DFT results

DD-RSH-CAM gives B_{i} in IGZO (space group R3m, No. 160) (remark: this charge state isn't settled) a distance from the B atom to its nearest neighbour, O (charge +3) of 1.36 Å.